DFT results

When B20 ruthenium monosilicide is calculated with Boltzmann transport at a constant relaxation time (r²SCAN's bands fitted to HSE06's, with spin-orbit coupling), the complexity factor with 10²¹ holes per cm³ at 600 K is 2.7.